Within r2SCAN+rVV10//rev-vdW-DF2, the surface step Al(C2H5)I2* → AlI2* + C2H5* on aluminum/copper-terminated θ-CuAl2(101) (remark: this method puts whole depositions too far uphill) is found to have a surface reaction energy ΔE, each adsorbate in its own cell of 0.27 eV.
SiCl4 adsorbed on Si-terminated MnP-type RhSi(011) (axes b < a < c) precovered with 12.6 Si per nm² (1.58 nm² cell) was studied in rev-vdW-DF2 (remark: the search may have missed a lower arrangement of the layer), where its d_max(Cl-Si) within the adsorbate equals 2.04 Å.
A Cl atom (bonded to Ti; one of 3 alike) of intact adsorbed TiCl4 on bare Ge(100), with buckled dimers (p(2×2)) (coverage 0.78 per nm²) was studied in HSE06 ΔSCF on r2SCAN+rVV10 geometries (remark: its lab check passed, but had no case like this), where its binding energy Eb of the chlorine 2p3/2 level with respect to the vacuum level of the surface without adsorbates (calibrated to one measured line) equals 203.04 eV.
Within hybrid DFT (HSE06), interstitial argon (Ar_{i}) in zinc blende gallium phosphide (No. 216) is found to have a nearest-neighbor Ar-Ga distance (charge state +2) of 2.43 Å and a nearest-neighbor Ar-Ga distance (charge state 0) of 2.53 Å.
Within PW6B95-D3(BJ)//ωB97X-D3(BJ), the gas-phase abstraction SiCl(CH3)3 + OH → SiCl(CH2)(CH3)2 + H2O is found to have an enthalpy of reaction at 298 K of -62.8 kJ mol⁻¹.
The vacancy-yttrium pair (VO–YZr) in ordered Hf0.5Zr0.5O2 (No. 7) (polar orthorhombic phase, Hf and Zr in alternate (001) planes, charge +2, spin 1/2, on the O site with 1 Hf and 2 Zr at a mean 2.11 Å, about C1 symmetry, nucleus: Hf with 7 O at 2.05 to 2.22 Å, 2.14 Å from the atom with the most spin) was studied in hybrid DFT (HSE06), where its site spin magnetisation (Voronoi-cell integration) equals -0.020 electrons, its s-projected spin magnetization within the atom's PAW sphere equals -0.001 electrons, its site-projected net spin of p character (PAW sphere) equals -0.001 electrons and its d-orbital spin population in the atom's PAW sphere equals -0.020 electrons.
The zinc-silicon pair (ZnAl–SiAl) in sapphire (aluminum oxide) (charge +1, spin 1/2, about C1 symmetry, nucleus: O with 3 Al at 1.86 to 1.95 Å and 1 Zn at 2.07 Å, with the most spin) was studied in r2SCAN on HSE06 geometries, where its electric quadrupole interaction constant eQV_zz/h of O-17 equals -2.82 MHz and its site spin magnetisation (Voronoi-cell integration) equals 0.176 electrons.
Interstitial gold (Au_{i}) in Bi3SbTe6 (No. 166) (an ordered alloy) was studied in DD-RSH-CAM + a hydrogenic model with r2SCAN's band mass (remark: a lower state may be missing; spin-orbit coupling matters here, and is left out; less sure for a partly filled d or f shell; this method missed its lab check), where its (+/0) CTL above the VBM equals 0.56 eV and its donor ionization energy (+/0) equals 0.00 eV.
Ge substituted at the W position in non-crystalline WSi2 (mean over sites) was studied in RPBE on r2SCAN geometries (remark: not checked against measurements; a learned potential made the glass; other atoms move most in some hops; sites were chosen for an easy hop of the host's atom), where its energy barrier for hopping into an adjacent W vacancy equals 0.62 eV.
Within LAK on r2SCAN geometries, a Ga atom (neighbours O at 1.85, 1.87, 1.87 and 1.90 Å; nearest metal Ga at 2.97 Å; 2.41 Å from the defect) at interstitial H (charge +1; as a hydroxyl; nearest metals Ga at 2.4 Å, Ga at 2.7 Å, Ga at 3.1 Å, Ga at 3.3 Å and Ga at 3.3 Å) in amorphous Ga2O3 (remark: such values missed their lab check; a learned potential made the glass) is found to have a NQCC C_Q for Ga-71 of 5.9 MHz and a η (EFG) of 0.35.
An In atom (bonded to 5 O; 3.60 Å from the defect) at interstitial H (charge -1; as a hydroxyl; nearest metals In at 2.6 Å, In at 2.8 Å, In at 2.8 Å, In at 2.8 Å and Ga at 2.8 Å) in amorphous In-Ga oxide (In:Ga = 2:1) was studied in LAK on r2SCAN geometries (remark: such values missed their lab check, which had only other elements; a learned potential made the glass; metals trap two of the electrons, and in HSE06 such forms are almost never as stable as charge +1; includes a lasting rearrangement of the glass), where its QCC C_Q for In-115 equals -108 MHz.
An O atom (bonded to 4 In; 2.96 Å from the defect) at an O vacancy holding one H (charge +1; as H on metal; the missing O was bonded to 2 In and 2 Zn; nearest metals Zn at 2.2 Å, Zn at 2.3 Å, In at 2.3 Å, In at 2.6 Å and In at 3.0 Å) in amorphous In-Zn oxide (In:Zn = 2:1) was studied in LAK on r2SCAN geometries (remark: such values missed their lab check; a learned potential made the glass; the sign means little, as η is near 1), where its ¹⁷O quadrupole coupling C_Q (eQV_zz/h) equals 1.66 MHz.
Within rev-vdW-DF2//r2SCAN+rVV10, the removal of one surface atom as RuI4(g) on Ru(10-10) surface carrying 13.1 adsorbed iodine atoms per nm², with no termination before adsorption (0.92 nm² cell) (remark: not checked against measurements; a rebuilt layer, which a real surface needn't reach; an upper bound; its electronic state is in doubt; r2SCAN+rVV10's magnetism here may be an artefact) is found to have a removal energy of the most easily removed site found, with surface species providing any ligands of 0.89 eV.
Within HSE06-D3(BJ)//r2SCAN+rVV10, the reaction O-Zr(NMe2)3* + OH → O-Zr(NMe2)2(NMeCH2)* + H2O (hydrogen abstraction by a radical; following O-H* + Zr(NMe2)4 → O-Zr(NMe2)3* + HNMe2; the grafted Zr is bonded to one O and one OH of the surface) on α-cristobalite SiO2(101) terminated by 4.9 non-geminal single silanol groups per nm² (1.63 nm² cell) (remark: not checked against measurements; no saddle was found; the starting surface has a lower form) is found to have an effective energy barrier including the desorption step (largest climb from any state to any later state) of 0.21 eV.
An arsenic atom occupying an oxygen lattice site (AsO) in bixbyite indium(III) oxide (net spin 1 μB at charge +2 and 0 μB at charge +1) was studied in DD-r2SCAN (remark: it has rearranged away from the named sites; one charge is never the lowest (negative U); such values missed their lab check), where its vertical optical emission energy, conduction band to defect, charge +2 before capture equals 0.67 eV and its E_opt (vertical), electron photoionization to the conduction band from charge +1 equals 2.33 eV.
O interstitial in 4:1:1 (In:Ga:Zn) amorphous In-Ga-Zn oxide (at a site where it rests at charge 0 as a peroxide ion, with O bonded to Zn at 2.01 Å, In at 2.21 Å, In at 2.65 Å, and O bonded to In at 2.20 Å, In at 2.26 Å, Fermi level at the conduction band minimum, against ½O2) was studied in DD-PBE0 (remark: a learned potential made the glass; not checked against measurements, and a related check on crystals missed; a single hole may be bound too weakly; one site in one model; includes a lasting rearrangement of the glass), where its energy of formation for charge state -1 equals -0.01 eV.
A manganese atom occupying a silicon lattice site (MnSi) in disilicon dinitride oxide (No. 36) (net spin 4 μB at charge -1 and 5 μB at charge -2) was studied in HSE06 + one-dimensional multiphonon theory (remark: such values missed their lab check badly, and real capture can be far faster), where its direct non-radiative multiphonon capture cross-section for electrons at 300 K, defect initially in charge state -1 equals 8.2e-24 cm², its direct non-radiative multiphonon capture cross-section for electrons at 450 K, defect initially in charge state -1 equals 1.1e-22 cm², its direct multiphonon electron capture coefficient at 300 K for the defect in charge state -1 equals 1.4e-16 cm³/s and its local Arrhenius activation energy of the electron-capture cross-section σn at about 300 K, trap charge -1 before capture equals 0.15 eV.
the gas-phase dissociative ionization e⁻ + ScEt2(OH) → ScEt(OH) + C2H5⁺ + 2 e⁻ was studied in r2SCAN-D4//ωB97X-D3(BJ) (remark: not checked against measurements), where its thermochemical reaction threshold ΔE(0 K) equals 10.92 eV.
An F atom (in C5H2F5O2; bonded to C, and to Al of the surface) of reacted hexafluoroacetylacetone (enol) (split into C5H2F5O2 (on Al and N) and F (on Al)) on clean (10-10)-oriented AlN surface (coverage 1.08 per nm²) was studied in PBEsol ΔSCF on r2SCAN+rVV10 geometries (remark: its lab check passed, but had no case like this; other products may be lower), where its binding energy Eb of the fluorine 1s level with respect to the vacuum level of the surface without adsorbates (calibrated to one measured line) equals 693.05 eV.
Within DFT (PBEsol), interstitial oxygen in the Σ5 (210)[001] symmetrical tilt grain boundary of face-centred cubic Cu (one O atom per 0.14 nm² of boundary, pulled along its normal at 0 K with the lateral lattice held, 30-site bicrystal 3.6 Å across at its narrowest with boundaries 12 Å apart) (remark: not checked against measurements; less sure, as a step didn't converge; the boundary with O gave way in part first, so it may depend much on the loading steps) is found to have a theoretical tensile strength change compared with the solute-free boundary of -27.5 %.
A Zn atom (bonded to 5 O; 3.64 Å from the defect) at an O vacancy (charge 0; the missing O was bonded to 3 In; nearest metals In at 1.8 Å, In at 2.0 Å, In at 2.5 Å, Zn at 3.4 Å and Ga at 3.5 Å) in amorphous 2:3:1 indium-gallium-zinc oxide was studied in DFT (r2SCAN) (remark: not checked against measurements; a learned potential made the glass; with the core hole its sign may differ), where its Zn 1s BE shift (initial state only) vs. mean Zn BE of the defect-free film equals -0.26 eV and its initial-state Zn 1s core-level binding energy shift relative to the same atom in the defect-free structure equals 0.09 eV.
Within PBEsol ΔSCF on r2SCAN+rVV10 geometries, a Xe atom (no bond to the surface) of reacted XeF2 (split into Xe (with no bond to the surface) and 2 × F (on Ta)) on adsorbate-free Ta(110) (coverage 0.81 per nm²) (remark: its lab check passed, but had no case like this; other products may be lower) is found to have a binding energy of the Xe 3d5/2 photoemission line (zero at the Fermi level, calibrated using one measured line) of 670.26 eV.
Within LC-ωPBE-D3(BJ)/SMD//B3LYP-D4, aqueous Hf-O scission with OH⁻ as the etching species (HfF3-OHf(OH)3 cluster for HfO2) (3 further explicit waters, etchant at 1 mol/L, hydrolysis) (remark: this method missed its lab check; the metal has fewer neighbors than in many solids, so may react far more easily than its film; the metal may hold too few waters; ωB97M-V's barriers on metals are below measured ones; forms with a further bridge, which can be much lower, were left out) is found to have an activation free energy at 25 °C (largest rise from the reactants or any earlier minimum) of 69.7 kJ mol⁻¹ and a log10(k_Eyring/s⁻¹) per bond at 25 °C with 1 mol/L etchant of 0.6.
Within r2SCAN+rVV10, Au on Mg's site in Mg3CdTe4 (P-43m) (an ordered alloy) (remark: this charge state isn't settled) is found to have a net atomic charge of Au from Bader analysis, defect charge state +1 of -0.14 e.
an MFM capacitor at V = 0 (film: Pca21 HfO2 (001), both electrodes: Mo (110)) (8 cation planes thick, bcc Mo strained to fit the film, abrupt single-domain model, polarization counted from cubic fluorite, with 1/2 O added and 1/2 H added for each outermost cation at its top interface, polarized away from the top interface) was studied in r2SCAN+rVV10 (remark: the same calculation in HSE06 missed its lab check), where its φBn at the interface where P points from the electrode into the film equals 1.96 eV, its Schottky barrier for electrons ΦBn (P toward the contact) equals 2.37 eV, its φBp at the interface where P points from the electrode into the film equals 3.01 eV and its φBp at the interface where P points from the film into the electrode equals 2.60 eV.
an O vacancy with added H near the interface of Al2SiO5 on GaN(0001) (0.8 Å into the amorphous Al2SiO5 from interface 1, the Ga face, (0001), of GaN against Al2SiO5) was studied in hybrid DFT (HSE06) (remark: one site in one model; not checked against measurements), where its energy required to remove the H atom to a free neutral atom at fixed defect charge +1 equals 3.47 eV and its energy cost of removing the bound H as a free atom with EF at the conduction band edge of GaN equals 3.00 eV.
Within r2SCAN+rVV10, SiH(NMe2)3 adsorbed on fluorinated anatase TiO2(101), with 5.2 terminal F and 5.2 bridging F per nm² (coverage 0.86 per nm², intact) (remark: not checked against measurements; the gap nearly closes, so it's sensitive to the cell and method; at best metastable, as a reacted form is lower in r2SCAN+rVV10) is found to have a binding energy to the surface (negative if bound) of -1.07 eV.
Within G0W0@ωB97X-D3(BJ)//ωB97X-D3(BJ), gaseous GeCl3(NHtBu) (name: (tert-butylamino)trichlorogermane) is found to have a vertical ionization energy from occupied level 7 (counted from the HOMO, degenerate levels as one) of 13.5 eV, a vertical ionization energy from occupied level 8 (counted from the HOMO, degenerate levels as one) of 13.8 eV, a vertical ionization energy from occupied level 9 (counted from the HOMO, degenerate levels as one) of 14.1 eV, a vertical ionization energy from occupied level 10 (counted from the HOMO, degenerate levels as one) of 14.3 eV, a vertical ionization energy from occupied level 11 (counted from the HOMO, degenerate levels as one) of 14.9 eV and a vertical ionization energy from occupied level 12 (counted from the HOMO, degenerate levels as one) of 15.8 eV.
Within transition-state theory with Eckart tunneling on ωB97M-V//ωB97X-D3(BJ), the gas-phase ligand exchange WO(C2H5)F3 + Zn(C2H5)2 → WO(C2H5)2F2 + Zn(C2H5)F (remark: not checked against measurements; overstated, as the saddle lies below the reactants) is found to have a log10 of the high-pressure-limit rate constant (cm³ molecule⁻¹ s⁻¹) at 100 °C of -16.1, a log10 of the high-pressure-limit rate constant (cm³ molecule⁻¹ s⁻¹) at 200 °C of -16.2, a log10 of the high-pressure-limit rate constant (cm³ molecule⁻¹ s⁻¹) at 300 °C of -16.2 and a log10 of the high-pressure-limit rate constant (cm³ molecule⁻¹ s⁻¹) at 400 °C of -16.2.
RhF6 + HCOOH → Rh(HCOO)F5 + HF (gas-phase protonolysis) was studied in PW6B95-D3(BJ)//ωB97X-D3(BJ) (remark: the same calculation in ωB97M-V missed its lab check on activation energies), where its H(TS) − H(separated reactants) at 298 K, quartet path, step 1 of 3 equals 86.3 kJ mol⁻¹.
An O atom (bonded to 1 In and 2 Ga; 3.35 Å from the defect) at interstitial H (charge +1; as a hydroxyl; nearest metals In at 2.6 Å, In at 2.6 Å, In at 2.6 Å, Zn at 2.7 Å and Zn at 3.0 Å) in a-InGaZnO4 (cooling rate 3 K/ps) was studied in HSE06 on r2SCAN geometries (remark: such values missed their lab check; a learned potential made the glass), where its ¹⁷O quadrupole coupling C_Q (eQV_zz/h) equals 5.62 MHz.
A surface Al atom (bonded to 6 Al, and to Cl of the adsorbate; 0.3 Å above the adsorbate-free surface's top heavy atom) beside the adsorbed product of the step SiH2Cl* → SiH2* + Cl* (earlier: SiH2Cl2 dissociates at its bond to Cl) on adsorbate-free Al(111) (coverage 0.91 per nm²) was studied in r2SCAN ΔSCF on r2SCAN+rVV10 geometries (remark: its lab check passed, but had no case like this; the product may have lower forms), where its binding energy of the Al 2p3/2 photoemission line (zero at the Fermi level, calibrated using one measured line) equals 72.98 eV, its Al 2p3/2 core-level shift with respect to the substrate line equals 0.33 eV, its Al 2p3/2 CLS in the initial-state approximation, relative to the substrate peak equals 0.25 eV and its Al 2p3/2 XPS shift due to final-state effects, measured from the substrate's own peak equals 0.08 eV.